Simulation summary

## substitutional P on the Rh site at the Σ3 (112)[1$\bar{1}$0] symmetric tilt grain boundary of CsCl-type RhAl, one impurity atom per 0.87 nm²
r²SCAN results
remark: not checked against measurements
segregation energy at the most stable site, relative to a substitutional site in bulk RhAl (negative = favorable segregation): -1.34 eV